{"compound": "Al2Pd", "space_group": "Fm-3m", "system": "(110) slab, 14.6 Å slab", "method": "hybrid DFT (HSE06)", "work function [eV]": 4.45}